SrNi2Sb2 (space group P4/nmm) / PBEsol / calculated VBM–CBM gap: 0.00 eV
SnBa4Te3S12 (space group Pm) / HSE06 / calculated VBM–CBM gap: 1.69 eV
CoPTe (space group Pca21), (010) surface, 11.6 Å film / GW (G0W0@PBE) / calculated VBM–CBM gap: 0.84 eV
(1 0 0) Al3TiN4 surface (space group I4/mmm), 4.1 Å thick film / HSE06 / calculated VBM–CBM gap: 0.00 eV
Mo2Co3RhCu2 (space group C222) / PBEsol (remark: doubtful: it relaxed to a cell whose proportions differ from the given one's by over 8%) / calculated VBM–CBM gap: 0.00 eV
(1 1 0) Ag2GeTe3 surface (space group Cmc21), 6.6 Å thick film / HISS / calculated VBM–CBM gap: 1.78 eV; vs expt.: bulk Ag2GeTe3 (phase not stated): band gap = 0.25 eV (thermal gap, transport)
Ir8Pt (space group I4/mmm), (100) surface, 16.3 Å film / HSE12s / calculated VBM–CBM gap: 0.00 eV
(11-20) HgSbAs surface (space group P3m1), 21.8 Å thick film / BEEF-vdW / calculated VBM–CBM gap: 0.00 eV